Simulation summary

[r²SCAN+U shifted to the HSE06 gap] rhombohedral Sr3V(BO3)3 in R-3: ordinary-ray index of refraction at a wavelength of 589 nm = 1.76, RI at 589 nm (along c) = 1.79